Computed values

Formula & Symmetry & Case & Functional & Result & observed \\
\hline
Cd2HfO4 & P4_122 & - & r2SCAN & rigidity modulus 41 GPa; elastic modulus 112 GPa & - \\
GaVI2Br & Pnma & - & r2SCAN+rVV10 & max. atomic moment 2.55 μB; volume magnetization μ0M 0.00 T; min(E_non-FM) − EFM -7 meV per magnetic atom & - \\
CsGaO8Se2 & R-3 & - & r2SCAN+rVV10 & net magnetization 0.00 μ_B/atom & - \\
AlPd40Sc7Sn8(110) surface & I4/mmm & - & r2SCAN & surface formation energy 1.53 J/m² & - \\
AlInLa2O6 & Cmc2_1 & - & HSE06 & theoretical min. direct gap 4.11 eV & - \\
V2O5 (vanadium pentoxide) & C2/m & - & r2SCAN+rVV10 & enthalpy of formation -2.49 eV/atom & V2O5 (Pmmn): formation enthalpy -370.6 kcal/mol (298.15 K) \\
In2S2Se & P-3m1 & - & HSE06 & theoretical min. direct gap 1.00 eV; theoretical SOC-corrected band gap 0.85 eV & - \\
Hf7O16Pd & Cc & - & r2SCAN & bulk modulus K 153 GPa & - \\
Be2HgTe4Zn & I-4 & put: acceptor, on: cation, density: saturated, kelvin: 300, level: hse06-edges & py-sc-fermi, on r2SCAN's energies with HSE06's band edges & log₁₀ of the hole density p (cm⁻³) at 300 K 17.3; log10 of the dissolved acceptor concentration in cm⁻³ 19.7; EF − EV at 300 K 0.13 eV & - \\
Cu2Te & P-3m1 & (0001) surface & LDA & work function φ 4.23 eV & - \\
GeRh2Sb & Pmc2_1 & - & r2SCAN & net magnetization 0.00 μ_B/atom & - \\
Ni2S2Tl & I4/mmm & - & r2SCAN & net magnetization 0.00 μ_B/atom & - \\
CdMg11O24Zn12 & Pm & - & r2SCAN+rVV10 & vertical energy gap from the conduction band edge to the next band up 2.64 eV; minimum energy spacing between the highest and second-highest valence bands near the band edge 0.00 eV; smallest principal effective mass of holes 2.32 m_0; mh* along the heaviest direction 11.83 m_0; magnitude of the exchange splitting of the valence band edge 0.00 eV; energy separation to the next band at the valence band maximum 0.02 eV & - \\
Al2GeS(001) surface & I-42d & - & r2SCAN & surface formation energy 0.98 J/m² & - \\
Cu23O12 & P-3m1 & - & HSE06 & net magnetization 0.03 μ_B/atom & - \\
GdLiN4Si2 & I-4 & - & r2SCAN+U ΔSCF, scaled to measurement & E_abs(Ce³⁺, lowest 4f→5d) 2.81 eV; Ce³⁺ 5d–4f emission energy 2.67 eV & - \\